Calculated properties

formula  case  method  remark  result
interfacial sulfur impurity on silicon lattice sites, NiSi(001) on Si(001)  0.56×10¹⁴/cm²  r²SCAN  a nearly equal site gives another shift; the contact is strongly strained; the reference site may not be converged; an idealized interface; this method failed its lab check  E(impurity at interface) − E(impurity in bulk Si) -2.05 eV; ΔE_seg (NiSi bulk → interface) -1.76 eV
crystalline Zr₃ScC₄/amorphous Al₂O₃ stack  -  r²SCAN  a learned potential made the glass; this method failed its lab check  effective work function 3.651 eV
cubic Ir (110) with a rhombohedral AlF₃ (101̄4) overlayer  -  r2SCAN+rVV10  this method missed its lab check  out-of-plane static permittivity of the film's bulk crystal 4.94; clamped-ion bulk permittivity of the film material in the film thickness direction 1.98
rhombohedral Y₂C (0001) on top of tetragonal HfO₂ (101)  -  r2SCAN+rVV10 with HSE06 band edges  this method failed a lab check: a barrier's change between two metals on one substrate  n-type Schottky barrier height 0.38 eV; p-type Schottky barrier height 5.92 eV
hexagonal MoP (0001) on top of trigonal SiO₂ (101̄0)  -  r2SCAN+rVV10 with HSE06 band edges  this method failed a lab check: a barrier's change between two metals on one substrate  n-type Schottky barrier height 3.32 eV; p-type Schottky barrier height 4.55 eV
ScRe₂ in contact with O-terminated diamond (111)  -  r2SCAN with HSE06 band edges  this method failed its lab check  n-type Schottky barrier height 3.97 eV; p-type Schottky barrier height 1.32 eV
Im-3m Ta(100) on Ibam Ba2ZnBi2(010)  -  r2SCAN+rVV10  this method failed a lab check: work of separation  separation work 1.30 J/m2
K on CdSe(000-1)  -  r2SCAN with HSE06 band edges  this method failed a lab check: a barrier's change between two contacts on one III–V crystal; this method failed a lab check: a barrier's change between two nitrides or other such compounds on Si or Ge  n-type Schottky barrier height -0.40 eV; p-type Schottky barrier height 1.81 eV
tetragonal MoO₂ (001) with a cubic C (100) overlayer  -  r2SCAN+rVV10  an idealized interface; this method failed its lab check  inverse interfacial capacitance density at fixed ionic positions -0.4 m²/F; interface contribution to EOT (frozen ions) -0.1 Å
tetragonal ZrH₂ (101) with a cubic LiTl (110) overlayer  -  r2SCAN+rVV10  -  separation work 1.31 J/m2; closest atomic contact across the interface 1.94 Å; work function of LiTl minus that of ZrH₂ -0.26 eV
TiO₂ (112) [I4₁/amd]/cubic PtP₂ (110) junction  -  r2SCAN+rVV10 with HSE06 band edges  -  VBO (TiO₂ − PtP₂) -2.66 eV; CBO (TiO₂ − PtP₂) -0.82 eV
Ta₂Si in contact with Si (111), with Ir segregation  -  r2SCAN with HSE06 band edges  this method failed its lab check  n-type Schottky barrier height 0.71 eV; p-type Schottky barrier height 0.41 eV
TiO₂ (101) [P4₂/mnm] with an orthorhombic Ag₂GeO₃ (010) overlayer  -  r2SCAN+rVV10  -  separation work 1.62 J/m2; closest atomic contact across the interface 1.76 Å; interface dipole barrier -1.06 eV
Fdd2 Sr3As4(110) on Fm-3m KF(100)  -  r2SCAN+rVV10  -  separation work 0.32 J/m2; closest atomic contact across the interface 2.36 Å; interface dipole barrier 2.13 eV
YIr₂ in contact with c-BN (001)  -  r2SCAN with HSE06 band edges  this method failed its lab check  n-type Schottky barrier height 4.14 eV; p-type Schottky barrier height 1.65 eV
tetragonal MgGeP₂ (110) with a cubic ZrRh₃ (110) overlayer  -  r2SCAN+rVV10  -  closest atomic contact across the interface 2.23 Å; interface dipole barrier -0.33 eV
Mo₀.₇₅W₀.₂₅Te₂/PtTeS heterobilayer  -  r2SCAN+rVV10 with HSE06 band edges  unreliable, as it has next to no gap  CBO (Mo₀.₇₅W₀.₂₅Te₂ − PtTeS) 1.086 eV
cubic K₂Te (111) with a cubic GeTe (100) overlayer  -  r2SCAN+rVV10  -  separation work 0.28 J/m2; closest atomic contact across the interface 3.45 Å; interface dipole barrier 1.07 eV
Pt(001) on Sn-ended CaSnO3(010) (orthorhombic perovskite structure)  -  r2SCAN+rVV10  -  equilibrium interfacial distance d_0 2.00 Å
V in contact with InP (110)  -  r²SCAN  -  interface energy per unit area -0.75 J/m2
cubic ZrN (100) with a SiO₂ (001) [P4₁2₁2] overlayer  -  r2SCAN+rVV10  this method missed its lab check  out-of-plane ε_∞ of the film 2.25
Fe (110)–1L-antimonene interface  -  r2SCAN+rVV10 with HSE06 band edges  this method failed a lab check: a barrier's change between two contacts, against spectra  n-type Schottky barrier height 0.799 eV; p-type Schottky barrier height 0.67 eV
K dissolved in Ag  -  r²SCAN  -  dγ_SF/dc -1.676 mJ/m² per at.%; pure-metal stacking-fault energy 18.212 mJ/m²; solute-induced volume change ΔV per solute atom 15.144 Å^3
Im-3m W(111) on P63/mmc Cd(0001)  -  r2SCAN+rVV10  -  separation work 2.76 J/m2; closest atomic contact across the interface 2.82 Å; work function of W minus that of Cd 0.29 eV